First-principles data

We ran transition-state theory on rev-vdW-DF2//r2SCAN+rVV10 (no better than guessing on published processes) on the initial uptake of HfCl4 after the inhibitor pyridine (100 Pa; a layer with a one-molecule gap in each cell wherever it stays) on bare TiN(100) versus amorphous SiO2 with 4.1 OH per nm² (precursor at 10 Pa) (remark: this method missed its lab check on sticking probabilities; first steps on ideal surfaces, not a film's selectivity; one patch of a glass that a learned potential made; the limits are for a further step that takes 1 s or no time; the slab has a lower form; this approach missed its lab check on selectivity; uptake on TiN(100) may be too high) and found that its lower bound of log10 of the TiN(100)-to-SiO2 uptake-rate ratio at 150 °C is -11.7, its lower bound of log10 of the TiN(100)-to-SiO2 uptake-rate ratio at 250 °C is -12.3, its lower bound of log10 of the TiN(100)-to-SiO2 uptake-rate ratio at 350 °C is -12.4, its log10(r_TiN(100)/r_SiO2) upper bound (150 °C) is -7.1, its log10(r_TiN(100)/r_SiO2) upper bound (250 °C) is -6.3 and its log10(r_TiN(100)/r_SiO2) upper bound (350 °C) is -5.4.